crystal, symmetry, case, method, remark, result
interstitial Ga inside the layer in free-standing monolayer GaTe, -, -, r2SCAN+rVV10 with spin–orbit coupling, the same atoms are lower as another defect; one charge is never the lowest in HSE06 (negative U); such values missed their lab check, (0/+) level relative to the valence band maximum 1.08 eV; (0/+) level's depth below the conduction band minimum 0.63 eV; vacuum-aligned ε(+1/0) -4.33 eV; (-/0) level relative to the valence band maximum 1.09 eV; (-/0) level's depth below the conduction band minimum 0.62 eV; vacuum-aligned ε(0/-1) -4.32 eV
Nb(110) with 3.3 F per nm² on its terrace, -, "etch step *NbOF + *F → NbOF2(g) (the Nb is an adatom, and takes F from the terrace), 1.23 nm² cell", r2SCAN+rVV10, its electronic state is in doubt, "interatomic Nb-F distance in the activated complex (bond made by the reaction) 2.30 angstrom; Nb-F distance at the transition state, a bond that the reaction breaks, shorter of two 2.68 angstrom; Nb–F distance at the saddle point, longer of two bonds broken by the reaction 3.61 angstrom; lower bound on the imaginary frequency of the transition state 53 cm-1"
In_6 cluster on monolayer WSe2, -, unreacted with the surface, PBEsol, the same calculation in r2SCAN+rVV10 missed its lab check, energy of the heaped or upright form less the flat-lying form -0.37 eV
β-Si3N4(0001) with surface group densities of 6.0 nm⁻² for NH2 and 6.0 nm⁻² for NH, -, "etch step (*N)2(*NH)SiF + HF(g) + H2O(g) → (*N)2SiF2···*NH2 + H2O(g) (HF adding across the Si-N back bond (to *NH), with H2O as the proton's relay; biaxially strained by +4%), 1.62 nm² cell", HSE06-D3(BJ)//r2SCAN+rVV10, -, "computed initial thin-slab band gap including surface states 4.41 eV; highest occupied level of the slab relative to the vacuum level before reaction -5.15 eV; lowest unoccupied orbital energy of the initial slab on the absolute vacuum scale -0.74 eV; computed Eg (thin slab with surface states, after the step, any gaseous product desorbed) 4.38 eV; vacuum-referenced energy of the slab's highest occupied state after reaction and desorption of any volatile product -5.18 eV; vacuum-referenced energy of the slab's lowest unoccupied state after reaction and desorption of any volatile product -0.80 eV"
"Al–Y pair (neutral atoms, isolated)", -, "lowest electronic state found, head-on collision, by centre-of-mass energy", scalar-relativistic r2SCAN, not checked against measurements, minimum internuclear distance at a collision energy of 1 eV 2.060 angstrom; minimum internuclear distance at a collision energy of 3 eV 1.883 angstrom; minimum internuclear distance at a collision energy of 10 eV 1.596 angstrom; minimum internuclear distance at a collision energy of 30 eV 1.323 angstrom; minimum internuclear distance at a collision energy of 100 eV 1.017 angstrom; minimum internuclear distance at a collision energy of 300 eV 0.735 angstrom
one Cu atom on free-standing graphene with a six-atom hole (one ring) whose 6 rim atoms are replaced by N, -, -, r2SCAN+rVV10, this method missed its lab check, "E_sheet + E_free atom − E_sheet+atom at the most stable site 3.68 eV; E_f at the lowest-energy site (μ_Cu = bulk Cu) 0.46 eV; most favorable site energy, adatom on the perfect sheet as reference -3.05 eV"
Mo3Al, Pm-3n, "H trapped at a vacancy of Al, H next to 3 Mo", r2SCAN, -, QTAIM atomic charge q(H) -0.39 e; H Bader volume 4.8 Å^3
InGaZnO4 in the amorphous phase, -, "Ga atom (bonded to 4 O and 1 H; to 4 O without the defect; 1.88 Å from the defect) at interstitial H (charge -1; as H on metal; nearest metals In at 1.7 Å, Ga at 1.9 Å, Ga at 2.9 Å, In at 3.4 Å and In at 3.5 Å)", LAK on r2SCAN geometries, such values missed their lab check; a learned potential made the glass; usually not the lowest form at this charge, ⁷¹Ga C_Q 20.5 MHz
gas-phase reaction WF6 + C6H5OH → W(OC6H5)F5 + HF, -, "second reactant: a molecular model of a phenolic hydroxyl; surface modeled: an oxidised carbon mask, or a resist", r2SCAN-D4//ωB97X-D3(BJ), not checked against measurements, enthalpy change of the reaction at 298 K -2.7 kJ/mol
the gas-phase dissociative ionization e⁻ + Hf(OMe)4(NCMe) → Hf(OMe)3(NCMe)⁺ + OCH3 + 2 e⁻, -, NCMe: acetonitrile, B2GP-PLYP-D3(BJ)//ωB97X-D3(BJ), not checked against measurements, minimum energy thermochemically required for the reaction at 0 K 8.86 eV
the aqueous cleavage of the Si-N bond of Si(NHSiH3)3-NH2 (a cluster model of silicon nitride) by HF2⁻, -, "3 further explicit waters, etchant at 1 mol/L, associative path", ωB97M-V/SMD//B3LYP-D4, this method missed its lab check; ωB97M-V's Si-N barriers are far below those from measured etch rates, "ΔG‡ at 25 °C (maximum rise in G from the reactants or any prior minimum) 34.3 kJ/mol; log10 of the Eyring rate constant per bond (s⁻¹) at 25 °C and 1 M etchant 6.8; common logarithm of the per-bond second-order rate constant k2 in L mol⁻¹ s⁻¹ (Eyring theory, 25 °C, infinite dilution) 6.8"
fcc Ir(111) / 4 atomic planes of fcc Al(111) / fcc Ir(111) junction, -, "listed from the bottom up, strained by up to 2.5%, close-packed rows parallel, the two leads twinned", r2SCAN + Landauer transport, this method missed its lab check on sharp joins of pure metals; an idealized interface; a layer is distorted or partly rebuilt, resistance–area product (RA) 1.68 fΩ m²; mean electron reflectivity 75.6 %; ballistic Landauer conductance per unit area 0.4496 ×10¹⁵ S/m²
gas-phase dissociative electron attachment e⁻ + Ta(tBu)F4 → Ta(tBu)F3 + F⁻, -, -, r2SCAN-D4//ωB97X-D3(BJ), not checked against measurements, minimum energy thermochemically required for the reaction at 0 K 2.88 eV
hydroxylated monoclinic ZrO2(-111) with 4.5 bridging OH nm⁻², -, "reaction O-H* + butanal → O-(butanal·H)*, 1.33 nm² cell", r2SCAN+rVV10, -, QTAIM charge of the reacting H atom at the transition state 0.62 e; QTAIM charge of the reacting C atom at the transition state 1.03 e
gaseous ZnMeF, -, name: fluoro(methyl)zinc, ωB97X-D3(BJ), -, net atomic charge of zinc in the Hirshfeld scheme 0.57 e; sum of Hirshfeld atomic charges over the CH3 ligand -0.18 e; net atomic charge of fluorine in the Hirshfeld scheme -0.39 e
an O vacancy with added NH near the interface of amorphous HfO2 on amorphous In2O3, -, 5.4 Å into the amorphous HfO2 from interface 1, r2SCAN, one site in one model; a metastable level in HSE06; the same calculation in HSE06 missed its lab check, Fermi level above the amorphous In2O3 VBM at which charge states +1 and 0 have equal formation energy 0.33 eV
the gas-phase dissociative electron attachment e⁻ + IrCp(C2Me2)(CO) → Ir(C2Me2)(CO) + Cp⁻, -, C2Me2: 2-butyne, r2SCAN-D4//ωB97X-D3(BJ), not checked against measurements, minimum energy thermochemically required for the reaction at 0 K 1.86 eV
tetragonal P42/nmc HfO2 with Mg substituting 3.12% of the cation sites and charge-compensating vacancies on 1.56% of the O sites, -, "clamped to the polar phase's (111) plane at +1% biaxial strain, in its own lowest orientation, one quasi-random Hf31MgO63 cell", r2SCAN+rVV10, "the tetragonal cell is distorted, and is tetragonal only on average", volumetric mass density 10.256 g/cm3; effective polar-mode frequency 213 cm-1
gas-phase reaction ZnMe(NEtMe) → ZnMe(NHMe) + C2H4, -, -, ωB97M(2)//PBE0-D3(BJ), not checked against measurements, reaction enthalpy ΔHr at T = 298 K 85.8 kJ/mol
bixbyite In2O3, Ia-3, "Ti_In defect, C2-symmetric In site, charge +1, no free-carrier scattering, 1e20 defects/cm³", HSE06 (partly with r2SCAN force constants) + T-matrix and Boltzmann transport, the same calculation in r2SCAN missed its lab check on dopants that give free carriers, mean phonon-defect scattering rate at 0.5 THz (mass perturbation only) 0.0049 ns⁻¹; mean phonon-defect scattering rate at 1 THz (mass perturbation only) 0.075 ns⁻¹; mean phonon-defect scattering rate at 1.5 THz (mass perturbation only) 0.37 ns⁻¹; mean phonon-defect scattering rate at 2 THz (mass perturbation only) 1.1 ns⁻¹; mean phonon-defect scattering rate at 3 THz (mass perturbation only) 6.3 ns⁻¹; mean phonon-defect scattering rate at 4 THz (mass perturbation only) 25 ns⁻¹
RuSi, Pm-3m, "free-standing 0.48 nm diameter [110] nanowire, 6 atoms per repeat, as Ru3Si3", r2SCAN, not checked against measurements, energy per atom relative to the bulk crystal at 0 K 1.614 eV/atom; effective surface energy γ_eff at 0 K (excess energy per nominal area) 2.50 J/m2
Au2GaMg, P63/mmc, -, HSE06, not checked against measurements, "ballistic-limit conductance per cross-sectional area, current crossing the (0001) plane 0.361 ×10¹⁵ S/m²; ballistic-limit conductance per cross-sectional area, current crossing the (10-10) plane 0.614 ×10¹⁵ S/m²; ballistic-limit conductance per cross-sectional area, current crossing the (11-20) plane 0.585 ×10¹⁵ S/m²; ballistic-limit conductance per cross-sectional area, current crossing the (10-11) plane 0.589 ×10¹⁵ S/m²; mean ballistic G/A, averaged over all planes 0.537 ×10¹⁵ S/m²"
α-cristobalite SiO2(101) with single silanols (one OH per surface Si) at 4.9 per nm², -, "reaction O-SiMe3* + OH → O-SiMe2(OH)* + Me (ligand's substitution by a radical; following O-H* + SiMe3(NMe2) → O-SiMe3* + HNMe2; the grafted Si is bonded to one O of the surface), 1.63 nm² cell", r2SCAN+rVV10, not checked against measurements; other bonds change too, "ΔE_rxn from the separated reactants to the separated products -1.82 eV; pre-desorption reaction energy, from separated reactants to adsorbed products -2.06 eV; energy cost of desorbing the gaseous product from the surface 0.25 eV"
gas-phase reaction AsMe3 + HF → AsMe2F + CH4, -, -, transition-state theory on CCSD(T)//PBE0-D3(BJ), not checked against measurements; the barrier from the reactants' complex may be much higher, "log10(k′/s⁻¹), with k′ the pseudo-first-order rate constant at 100 Pa co-reactant and 200 °C -20.6; log10(k′/s⁻¹), with k′ the pseudo-first-order rate constant at 100 Pa co-reactant and 300 °C -16.4; log10(k′/s⁻¹), with k′ the pseudo-first-order rate constant at 100 Pa co-reactant and 400 °C -13.4"
α-Al2O3(0001) with no adsorbates, -, "reaction SiMe3(NMe2) → SiMe3* + NMe2* (dissociative adsorption), 1.37 nm² cell", ωB97M-V//r2SCAN+rVV10, r2SCAN+rVV10 missed its lab check on barriers, activation barrier relative to the adsorbed state 1.82 eV; energy of the transition state above the separated reactants -0.62 eV; energy barrier of the reverse step 0.80 eV
reactant complex of the gas-phase oxidative addition Rh(C2H4)(acac) + H2O → RhH(C2H4)(acac)(OH), -, singlet; acac: acetylacetonate, ωB97X-D3(BJ), -, O–H distance (bond broken in the reaction) 0.97 angstrom; bond order (Mayer) of the O–H bond broken on going from reactants to products 0.95; Rh-O bond distance (bond that forms during the reaction) 2.15 angstrom; bond order (Mayer) of the Rh–O bond formed on going from reactants to products 0.38; Rh-H bond distance (bond that forms during the reaction) 2.47 angstrom; bond order (Mayer) of the Rh–H bond formed on going from reactants to products 0.00
Ta(CH3O)3N* decomposition to Ta(CH3O)2N* and CH3O* over the N-terminated (10-11) facet of epsilon-TaN, -, -, harmonic transition-state theory on optB88-vdW//rev-vdW-DF2, the same calculation in rev-vdW-DF2 missed its lab check on barriers, log10 of the forward rate constant in s⁻¹ at 200 °C 7.0; log10 of the forward rate constant in s⁻¹ at 300 °C 7.9; log10 of the forward rate constant in s⁻¹ at 400 °C 8.4; base-10 logarithm of the per-site reverse rate constant in s⁻¹ at 300 °C and unit coverages 2.0
clean molybdenum (110) surface, -, "reaction Ru(tmm)(CO)3 → Ru(tmm)(CO)2* + CO* (Ru(tmm)(CO)3 = tricarbonyl(trimethylenemethane)ruthenium) at a full inhibitor layer of butylphosphonic acid (bound by BuPO3H2 → PC4H10O3* + ½ H2; 5.9 per nm²), 1.54 nm² cell", optB88-vdW//r2SCAN+rVV10, "not checked against measurements; a surface atom is drawn up, over an unknown barrier; from a constrained structure, not a true saddle; its electronic state is in doubt; the inhibitors move aside, over an unknown barrier", "saddle-point energy relative to the isolated reactants 9.82 eV; activation energy from the adsorbed state 10.26 eV; ΔETS, inhibited minus uninhibited surface, each at its best site 14.32 eV"
the reaction BH2N(C(CH3)(NCH3))(CH3)* → Me-amd* + BH2* on Ru(0001), -, "Me-amd: N,N'-dimethylacetamidinate", non-spin-polarized r2SCAN+rVV10//rev-vdW-DF2, the same calculation in rev-vdW-DF2 missed its lab check; these minima needn't be the lowest, "ETS − E_min, with min the local minimum just before the transition state 0.784 eV; transition-state energy relative to the local minimum just after it on the reaction path 0.375 eV"
In-Ga-O in the amorphous phase (In:Ga at. ratio 1:1), -, "Ga atom (neighbours O at 1.78, 1.79 and 1.90 Å; nearest metal In at 2.93 Å; 1.79 Å from the defect) at an O vacancy (charge +1; the missing O was bonded to 1 In and 2 Ga; nearest metals In at 1.5 Å, Ga at 1.8 Å, Ga at 3.5 Å, Ga at 3.5 Å and In at 3.5 Å)", HSE06 on r2SCAN geometries, a learned potential made the glass; this form is never the stable one in HSE06, s-like net spin within the atom's PAW radius 0.029 electrons; p-projected spin density integrated over the atomic PAW sphere 0.064 electrons; nd↑ − nd↓ in the atom's PAW sphere 0.017 electrons
O vacancy at the 180° domain wall on (010) in polar orthorhombic (Pca2₁) HfO2, -, "with the tetragonal pattern reversed and the polar layers in register, which is locally Pbca, charge +2, defect at (0.25, 0.75, 0.25) of the non-polar parent's cell, 3-fold O site, one defect per 53 Å² of wall, wall moving with oxygen staying in its cation tetrahedron", PBEsol on r2SCAN+rVV10 geometries, "not checked against measurements; the top may be too high, as the path runs back on itself; uncorrected for its images' field, which can attract the wall", "Ea for the wall step through the defect, easier direction 0.568 eV; ΔE‡ of the domain-wall step through the defect, harder direction 0.656 eV; overall migration barrier of the domain wall past the defect in the easier direction 1.980 eV; overall activation energy for the domain wall to cross the defect, harder direction 1.980 eV"
a shorted capacitor of wurtzite AlN (0001) between Zr(0001) electrodes, -, "8 cation planes thick, hcp Zr strained to fit the film, single domain", RPBE on r2SCAN+rVV10 geometries, the same calculation in HSE06 missed its lab check; an electrode reconstructed; an interface reacted, Φn (P pointing away from the interface) 1.87 eV; electron Schottky barrier height with polarization pointing toward the interface 2.33 eV; hole barrier height for polarization directed away from the interface 2.48 eV; depth of the valence-band maximum below the electrode Fermi level (P toward the interface) 2.02 eV